Crystal & Space group & Functional & Remark & Result \\
\hline
TiNb2CoCu6 & P4mm & DFT-LDA & - & cell volume per atom 12.6 Å3/atom \\
orthorhombic C$_{10}$H$_{6}$N$_{4}$O$_{4}$ & No. 69 & rVV10 & doubtful & electron effective mass 1.46 m_0 \\
BaMnAlIn2 & P4/mmm & optB86b-vdW+U & - & density of electronic states g(E) within roughly 0.2 eV on either side of the Fermi level 0.451 states/eV per atom \\
Mg4RhPd2Ag & R-3m & SCAN & - & reflectivity at 589 nm 64.85 %; index of refraction n for 589 nm light 1.687; extinction coefficient at 589 nm 3.461; index of refraction n for 193 nm light 1.008; extinction coefficient at 193 nm 1.279 \\